With HSE, we obtain for a substitutional platinum impurity at the gallium site (Pt_Ga) in GaN (charge -1, spin 1, about C3v symmetry, nucleus: N with 4 Ga at 1.93 to 1.96 Å, 4.96 Å from the atom with the most spin, mean of 6 alike) a smallest-magnitude principal value of the ¹⁴N hyperfine tensor of 1.67 MHz, a ¹⁴N principal hyperfine coupling constant (middle by magnitude) of 1.67 MHz, a principal ¹⁴N hyperfine coupling constant of largest magnitude of 2.45 MHz and a core polarisation term of the ¹⁴N isotropic HFCC of -0.20 MHz.